Simulation summary

[DFT-r2SCAN] SrPdGeN (space group P4/nmm): plasma frequency = 3.39 eV, rms Fermi velocity = 5.85 ×10⁵ m/s, resistivity times mean free path = 26.0 ×10⁻¹⁶ Ω m², lowest plasma frequency = 2.54 eV, highest plasma frequency = 3.75 eV, resistivity times mean free path along best axis = 22.3 ×10⁻¹⁶ Ω m²
[DFT-r2SCAN] SrPd2Al3 (space group Cmcm): plasma frequency = 3.89 eV, rms Fermi velocity = 5.17 ×10⁵ m/s, resistivity times mean free path = 18.6 ×10⁻¹⁶ Ω m², lowest plasma frequency = 3.84 eV, highest plasma frequency = 3.95 eV, resistivity times mean free path along best axis = 16.4 ×10⁻¹⁶ Ω m²